{"compound": "NaTiO3", "space_group": "P4mm, tetragonal", "method": "PW91", "remark": "without LO-TO splitting", "highest phonon wavenumber at q = 0 (without LO–TO splitting) [cm⁻¹]": 768}
{"compound": "In2AlP2Sb", "space_group": "Imm2", "method": "PET-OMat-S (machine-learned potential)", "ΔH_f [eV/atom]": -0.2}
{"compound": "Fe2CoCu", "space_group": "Pmmm", "method": "EAM (force field)", "average volume per atom [A^3/atom]": 12}
{"compound": "BaLuMn4O7", "space_group": "Cc", "method": "PBE+U", "lattice parameter a [Å]": 6.346, "unit-cell parameter b [Å]": 11.31, "cell length c [Å]": 10.51, "lattice parameter β (conventional cell) [degrees]": 92.10}
{"compound": "In2Al2BAs5", "space_group": "Cm, monoclinic", "system": "(001)-plane biaxial strain: -1%", "method": "DFT-PBE", "calculated electronic band gap [eV]": 0.4}
{"compound": "Ba2HfZrO6", "space_group": "P4/mmm, tetragonal", "method": "DFT-r2SCAN", "calculated electronic band gap [eV]": 3.8}
{"compound": "YScSi2O7", "space_group": "C2, monoclinic", "method": "DFT-PBE", "average electron effective mass [mₑ]": 2.07}
{"compound": "SnGeO4", "space_group": "Pmn21", "system": "-0.8% biaxial strain in the (001) plane", "method": "DFT-PBE", "lattice parameter a [Å]": 3.068, "unit-cell parameter b [Å]": 9.265, "cell length c [Å]": 4.677, "D_calc [g/cc]": 6.378, "mean NN distance [Å]": 1.960, "shortest bond length from Sn to its first coordination sphere [Å]": 2.038}